trigonal Mg₅CaP₄ in P3̄m1, trigonal
functional: r²SCAN
rms displacement along one axis at 298 K (Ca): 0.093 Å
rms displacement along one axis at 298 K (Mg): 0.104 Å
rms displacement along one axis at 298 K (P): 0.087 Å

L12 AgPt₃
functional: r²SCAN
rms displacement along one axis at 298 K (Pt): 0.077 Å
rms displacement along one axis at 298 K (Ag): 0.077 Å

rhombohedral Au₃Na₂RbAs₂ in R3̄m, rhombohedral
functional: r2SCAN+rVV10
rms displacement along one axis at 298 K (Rb): 0.138 Å
rms displacement along one axis at 298 K (Na): 0.174 Å
rms displacement along one axis at 298 K (Au): 0.132 Å
rms displacement along one axis at 298 K (As): 0.120 Å

cubic MnNa₆Cl₈ in Fm3̄m, cubic
functional: r2SCAN+U
rms displacement along one axis at 298 K (Na): 0.146 Å
rms displacement along one axis at 298 K (Mn): 0.125 Å
rms displacement along one axis at 298 K (Cl): 0.130 Å

Ni(ClO4)2 in R-3
functional: r2SCAN+rVV10
rms displacement along one axis at 298 K (Ni): 0.098 Å
rms displacement along one axis at 298 K (Cl): 0.095 Å
rms displacement along one axis at 298 K (O): 0.122 Å

WN in Pm-3m
functional: r²SCAN
rms displacement along one axis at 298 K (W): 0.050 Å
rms displacement along one axis at 298 K (N): 0.056 Å

12R-Ru₃ZrBa₄O₁₂
functional: r²SCAN
rms displacement along one axis at 298 K (Ba): 0.093 Å
rms displacement along one axis at 298 K (Zr): 0.063 Å
rms displacement along one axis at 298 K (Ru): 0.062 Å
rms displacement along one axis at 298 K (O): 0.092 Å

Y2As4O9 in P-1
functional: r²SCAN
rms displacement along one axis at 298 K (Y): 0.086 Å
rms displacement along one axis at 298 K (As): 0.100 Å
rms displacement along one axis at 298 K (O): 0.120 Å